DFT results

Si2N2O (space group Cmc21), F replacing O neighboring the H interstitial (F_{O}–H_{i}), charge -2, C1 symmetry, local vibrational mode: the only one, mainly a stretch of Si-H by RPBE at r2SCAN's lattice (remark: the structure may be metastable in r2SCAN) → harm. freq. 1783 cm^-1
isolated neutral Ne–Br atom pair, most stable electronic state found within the spin-unrestricted approach by scalar-relativistic r2SCAN → S² expectation value at an internuclear distance of 0.15 Å 3.75, S² expectation value at an internuclear distance of 0.2 Å 3.75, S² expectation value at an internuclear distance of 0.25 Å 0.75, S² expectation value at an internuclear distance of 0.3 Å 0.75, S² expectation value at an internuclear distance of 0.35 Å 0.76, S² expectation value at an internuclear distance of 0.4 Å 0.76